DFT results

r2SCAN meta-GGA gives CuCoOS in P21/m a Cu-3d N(EF) per eV per Cu atom of 0.33, a Co-3d N(EF) per eV per Co atom of 0.39, an O-2p N(EF) per eV per O atom of 0.33 and a S-3p N(EF) per eV per S atom of 0.11. r2SCAN+SOC gives K2LiRh3F12 in R-3m, rhombohedral a VB spin splitting of 0.00 meV, a spin-splitting parameter α of the valence band of 0.00 eV Å, a conduction band spin-splitting energy of 0.00 meV and a coefficient α of the linear-in-k spin splitting in the conduction band of 0.00 eV Å. r2SCAN meta-GGA predicts that Cs2RbBAs2 in C2/c, monoclinic has a non-SOC r2SCAN band gap of 1.80 eV. r2SCAN+U gives NH4NiGa2(PO4)3·2H2O in C2/c an E_form of -1.8 eV/atom.